Simulation summary

Task: estimate the DFT-PBEsol result for a (110)-oriented slab of ZnAu2Y3 (thickness ≈ 13 Å).
Answer: density of states within about 0.2 eV of the Fermi level 0.794 states/eV per atom

Q: What does DFT-HSE06 give for a neutral missing Ca atom in TaBiCa2O6 (space group R-3) (calculated in a cell of 30 atoms)?
A: The mean outward shift of the defect site's first shell of neighbours is 0.253 Å and the largest shift of a host atom is 0.779 Å.

Q: What does DFT-r2SCAN give for a neutral missing Se atom in Pb3S2Se (space group P4/mmm) (vs. pure elements, 24 atoms/cell)?
A: The formation energy is 2.12 eV.

Task: estimate the DFT-HSE06 result for the (11-20) face of GaHf4AsN2 (space group P-6m2) (4.9 Å slab) (remark: doubtful: it includes the strain energy of another functional's geometry).
Answer: surface energy 1.79 J/m2

Q: What does DFT-HSE06 give for the (010) surface of Ga2NP (space group Cm) (3.5 Å film)?
A: The calculated band gap is 3.33 eV.

Task: estimate the SOGGA result for a substitutional Au impurity at the Ge site in rutile germanium dioxide (sublattice concentration 1/8).
Answer: substitution energy 6.65 eV

Task: estimate the DFT-r2SCAN result for Pd16Se7 (space group I-43m).
Answer: lattice constant a 9.256 Å

Task: estimate the DFT-r2SCAN result for a substitutional Mo impurity at the Pd site (10-fold site) in Pd3S (space group Cmcm) (sublattice concentration 1/24).
Answer: density of states within about 0.4 eV of the Fermi level 0.525 states/eV per atom

Task: estimate the DFT-r2SCAN result for a neutral Te vacancy in Pt2AgTe3 (space group P-3m1) (36-atom cell) (remark: doubtful: the average over energy may be far from the value at the Fermi level itself, and can even change the other way).
Answer: density of states within about 0.4 eV of the Fermi level 0.252 states/eV per atom

Task: estimate the DFT-r2SCAN result for a substitutional Zr impurity at the W site in scheelite-type barium tungstate (space group I4_1/a) (sublattice concentration 1/8).
Answer: net spin moment of the cell 2 μB and largest spin moment on one atom 0.428 μB

Task: estimate the r²SCAN+SOC result for MoTa2 (space group C2/m).
Answer: density of states within about 0.2 eV of the Fermi level 0.806 states/eV per atom

Task: estimate the r²SCAN+rVV10 result for a substitutional Au impurity at the Mg site (site 5 of 7) in AlZrMg14 (space group Amm2) (sublattice concentration 1/28).
Answer: density of states within about 0.4 eV of the Fermi level 0.420 states/eV per atom

Task: estimate the rMS-RPBEl result for a neutral Ru-on-I antisite (site 2 of 5) in Y6RuI10 (space group P-1) (34-atom cell, from the pure elements) (remark: doubtful: it includes the strain energy of another functional's geometry).
Answer: formation energy 4.30 eV

Task: estimate the DFT-PBEsol result for the (10-10) face of PbNiF6 (space group R-3) (4.5 Å slab).
Answer: net magnetic moment 0.25 μB/atom

Q: What does DFT-HSE06 give for the (101) face of Al4NiLa2Ge2 (space group I4/mmm) (16.6 Å slab) (remark: doubtful: it includes the strain energy of another functional's geometry)?
A: The surface energy is 1.14 J/m2.

Q: What does DFT-HSE06 give for the (100) face of Ga2Ca2Sr (space group I4/mmm) (7.3 Å slab)?
A: The work function is 2.88 eV.